Crystal  Space group  Case  Theory  Remark  Result
tetragonal Mg3BN3  P4/mmm  biaxially strained by +3% in the (001) plane  rMS-RPBEl  doubtful: the gap is so narrow that the bands may be crossed or inverted  calculated band gap 0.14 eV
trigonal TiTa2W3N6  P3m1  -  GGA-PBEsol  -  elastic constant C33 746.8 GPa; elastic constant C44 154.8 GPa; Poisson's ratio (Hill average) 0.269; longitudinal speed of sound in a polycrystal 6.661 km/s; transverse speed of sound in a polycrystal 3.743 km/s; elastic Debye temperature 572.6 K
Mg2AgGaSe4  I-42m  +3.38% shear strain between [100] and [001]  r²SCAN  -  calculated band gap 1.95 eV
1T-TaSe2  -  +1.6% uniaxial strain parallel to [11-20]  rev-vdW-DF2  -  lowest optical phonon at the zone centre (negative if imaginary) 143.9 cm⁻¹
ScAu2Cd  Fm-3m  on the lattice of CeAu2Cd  rev-vdW-DF2  -  density of states within about 0.2 eV of the Fermi level 0.642 states/eV per atom; mean Fermi velocity 6.055 10⁵ m/s
orthorhombic ScZrNi2  Amm2  -  vdW-DF3-opt1  -  density of states within about 0.2 eV of the Fermi level 0.734 states/eV per atom; mean Fermi velocity 3.199 10⁵ m/s
cubic LiTaRuGe  F-43m  -  GGA-PBEsol  -  static permittivity 36.9
monoclinic TaNb3As2P2  Cm  (001) in-plane biaxial strain of -3.6%, no out-of-plane cell relaxation  MACE-MPA-0 (machine-learned potential)  without LO-TO splitting  top optical phonon 411 cm-1